According to r2SCAN+rVV10, the reaction In-O + CH3OH → In-OCH3 + H-O of one molecule with one In-O bond in In2O3 (amorphous) (at one 2.12 Å bond picked for a low product, with the attacked In bonded to 6 O, and the leaving O to 4 In at angles of 94°, 94° and 115° to the bond, in the product) (remark: a learned potential made the glass; other bonds change too; the molecule splits at another bond first; the attacked bond doesn't fully break) has a net charge on the attacked In by Bader partitioning of 1.96 e, a leaving O Bader charge of -1.32 e, a Bader effective charge of the O atom originating from the molecule of -1.22 e and a Bader charge of the transferred hydrogen of 0.63 e.

According to r2SCAN+rVV10, the reaction In-O + H2S → In-SH + H-O of one molecule with one In-O bond in amorphous InGaZnO4 (at one 2.12 Å bond picked as typical, with the attacked In bonded to 5 O, and the leaving O to 4 In at angles of 90°, 99° and 117° to the bond, with the molecule beside it, before it reacts) (remark: a learned potential made the glass; other bonds change too) has a net charge on the attacked In by Bader partitioning of 1.90 e, a leaving O Bader charge of -1.27 e, a Bader effective charge of the S atom originating from the molecule of 0.15 e and a Bader charge of the transferred hydrogen of -0.09 e.